Simulation summary

crystal	space group	case	method	IP [eV]	observed
wurtzite ZnSe	P63mc	(10-10) surface, 10.5 Å film	HSE06@PBE	6.34	ZnSe (phase not stated): ionisation energy 6.82 eV (photothreshold)